Calculated properties

Calculations on an isolated sheet of ordered GeTe0.5S0.5 with PBE0@PBE yield an ionization potential of 5.1 eV.
Calculations on the (11-20) surface of CuPt-ordered GaAlAs2 (space group R3m) (10.0 Å film) with PBE+D3(BJ) yield an ionization potential of 5.1 eV.
Calculations on Al substituting for B in a sheet of BAs (1 in 16) with PBE yield an ionization potential of 5.1 eV.
With LDA, we obtain for the (110) surface of chalcopyrite CuGaSe2 (space group I-42d) (7.9 Å film) an ionization potential of 5.4 eV.
With HSEsol, we obtain for rhombohedral NaCrSe2 (11-20) (space group No. 166) (7.6 Å film) an ionization potential of 5.1 eV.
With HSEsol, we obtain for an isolated sheet of monoclinic PbGeAs2 (space group No. 8) (2 layers) an ionization potential of 5.0 eV.
With LDA, we obtain for WZ AlAs (10-10) (13.9 Å film) an ionization potential of 5.5 eV. In experiments on AlAs (F-43m), the ionisation energy is 6 eV.
Calculations on an isolated sheet of BiSb3Se3Te3 with r²SCAN+D4 (remark: doubtful) yield an ionization potential of 5.0 eV.
With r2SCAN, we obtain for beta-Si3N4 (0001) (7.3 Å film) an ionization potential of 6.0 eV.
Calculations on a (010) film of InGaAlAs3 (about 10 Å thick ({100} on the underlying tetragonal axes)) with PW91 yield an ionization potential of 5.0 eV.
With PBEsol, we obtain for rhombohedral ordered In0.4Ga0.4Al0.2As (11-20) (space group No. 160) (8.2 Å film) an ionization potential of 5.1 eV.
Calculations on trigonal In2GaAs3 (11-20) (space group No. 156) (8.4 Å film) with HSE06+D3(BJ) yield an ionization potential of 5.3 eV.